Calculated properties

Within transition-state theory on PBEsol, one adsorbed C atom on an Mo(100) substrate (remark: the same calculation in r2SCAN+rVV10 missed its lab check on barriers; probably depends on the cell's size) is found to have a hopping rate per path in the second easiest direction at 25 °C of 3.1e-19 s⁻¹, a hopping rate per path in the second easiest direction at 100 °C of 7e-13 s⁻¹, a hopping rate per path in the second easiest direction at 250 °C of 1.2e-05 s⁻¹ and a hopping rate per path in the second easiest direction at 400 °C of 0.13 s⁻¹.

Within transition-state theory on r2SCAN+rVV10 with rev-vdW-DF2's prefactor, a single Sb adatom on bare cubic TaN(100), distorted (remark: this method missed its lab check on barriers; the program warned about an electronic state; the slab's magnetism may be an artefact; a soft, vacancy-free slab, unlike the real crystal) is found to have a hopping rate per path in the second easiest direction at 25 °C of 550 s⁻¹, a hopping rate per path in the second easiest direction at 100 °C of 43000 s⁻¹, a hopping rate per path in the second easiest direction at 250 °C of 6.1e+06 s⁻¹ and a hopping rate per path in the second easiest direction at 400 °C of 9.5e+07 s⁻¹.

a single F adatom on W(100) was studied in transition-state theory on r2SCAN+rVV10 (remark: this method missed its lab check on barriers; the slab's magnetism may be an artefact; the prefactor is assumed, and may be tenfold off), where its hopping rate per path in the second easiest direction at 25 °C equals 1.5e+08 s⁻¹, its hopping rate per path in the second easiest direction at 100 °C equals 1.5e+09 s⁻¹, its hopping rate per path in the second easiest direction at 250 °C equals 2.5e+10 s⁻¹ and its hopping rate per path in the second easiest direction at 400 °C equals 1.2e+11 s⁻¹.

a single manganese adatom on copper (110) subjected to 3% in-plane biaxial compression was studied in transition-state theory on RPBE with r2SCAN+rVV10's prefactor (remark: not checked against measurements), where its hopping rate per path in the second easiest direction at 25 °C equals 0.00050 s⁻¹, its hopping rate per path in the second easiest direction at 100 °C equals 0.79 s⁻¹, its hopping rate per path in the second easiest direction at 250 °C equals 3500 s⁻¹ and its hopping rate per path in the second easiest direction at 400 °C equals 360000 s⁻¹.

a single Bi adatom on bare AlN(10-10) was studied in transition-state theory on rev-vdW-DF2 with r2SCAN+rVV10's prefactor (remark: the same calculation in r2SCAN+rVV10 missed its lab check on barriers; assumes that the spin changes freely along the path), where its hopping rate per path in the second easiest direction at 25 °C equals 1.2e-11 s⁻¹, its hopping rate per path in the second easiest direction at 100 °C equals 7.5e-07 s⁻¹, its hopping rate per path in the second easiest direction at 250 °C equals 0.22 s⁻¹ and its hopping rate per path in the second easiest direction at 400 °C equals 240 s⁻¹.

an isolated H atom on the clean (10-10) surface of wurtzite-phase ZnO was studied in transition-state theory on PBEsol with r2SCAN+rVV10's prefactor (remark: the same calculation in r2SCAN+rVV10 missed its lab check on barriers), where its hopping rate per path in the second easiest direction at 25 °C equals 4.5e-18 s⁻¹, its hopping rate per path in the second easiest direction at 100 °C equals 6.7e-12 s⁻¹, its hopping rate per path in the second easiest direction at 250 °C equals 7.9e-05 s⁻¹ and its hopping rate per path in the second easiest direction at 400 °C equals 0.69 s⁻¹.

a single Na adatom on uncoated RuAl(110) was studied in transition-state theory on rev-vdW-DF2 (remark: the same calculation in r2SCAN+rVV10 missed its lab check on barriers; only a scale, as the barrier is under 3 kT), where its hopping rate per path in the second easiest direction at 400 °C equals 1.1e+11 s⁻¹.

an isolated O adatom on the clean (010) surface of NiSi (space group Pnma, shortest axis b) was studied in transition-state theory on RPBE with r2SCAN+rVV10's prefactor (remark: the same calculation in r2SCAN+rVV10 missed its lab check on barriers; probably depends on the cell's size; the thin slab distorts; the surface is metastable, as it has a lower form), where its hopping rate per path in the second easiest direction at 25 °C equals 3.4e-30 s⁻¹, its hopping rate per path in the second easiest direction at 100 °C equals 1.1e-21 s⁻¹, its hopping rate per path in the second easiest direction at 250 °C equals 5.5e-12 s⁻¹ and its hopping rate per path in the second easiest direction at 400 °C equals 1.3e-06 s⁻¹.

a single Pd adatom on bare anatase TiO2(101) was studied in transition-state theory on PBEsol with r2SCAN+rVV10's prefactor (remark: the same calculation in r2SCAN+rVV10 missed its lab check on barriers), where its hopping rate per path in the second easiest direction at 25 °C equals 42 s⁻¹, its hopping rate per path in the second easiest direction at 100 °C equals 7900 s⁻¹, its hopping rate per path in the second easiest direction at 250 °C equals 3.2e+06 s⁻¹ and its hopping rate per path in the second easiest direction at 400 °C equals 8.8e+07 s⁻¹.

a single As adatom on uncoated GaAs(110) was studied in transition-state theory on r2SCAN+rVV10 (remark: this method missed its lab check on barriers; the search for paths was incomplete; a lower route may have been missed), where its hopping rate per path in the second easiest direction at 25 °C equals 1.4e-07 s⁻¹, its hopping rate per path in the second easiest direction at 100 °C equals 0.0011 s⁻¹, its hopping rate per path in the second easiest direction at 250 °C equals 34 s⁻¹ and its hopping rate per path in the second easiest direction at 400 °C equals 10000 s⁻¹.

a single N adatom on uncoated RuO2(110) was studied in transition-state theory on rev-vdW-DF2 (remark: the same calculation in r2SCAN+rVV10 missed its lab check on barriers; the search for paths was incomplete; the adatom is metastable, as it's lower once it enters or rearranges the surface; a saddle lies slightly off the traced path), where its hopping rate per path in the second easiest direction at 25 °C equals 7.7e-10 s⁻¹, its hopping rate per path in the second easiest direction at 100 °C equals 1.8e-05 s⁻¹, its hopping rate per path in the second easiest direction at 250 °C equals 1.8 s⁻¹ and its hopping rate per path in the second easiest direction at 400 °C equals 1000 s⁻¹.

a single Ti adatom on uncoated InP(110) was studied in transition-state theory on r2SCAN+rVV10 (remark: this method missed its lab check on barriers; the adatom is metastable, as it's lower once it enters or rearranges the surface; it lies within the top layers, so is no ordinary adatom; assumes that the spin changes freely along the path), where its hopping rate per path in the second easiest direction at 25 °C equals 2.1e-18 s⁻¹, its hopping rate per path in the second easiest direction at 100 °C equals 3.2e-12 s⁻¹, its hopping rate per path in the second easiest direction at 250 °C equals 3.7e-05 s⁻¹ and its hopping rate per path in the second easiest direction at 400 °C equals 0.31 s⁻¹.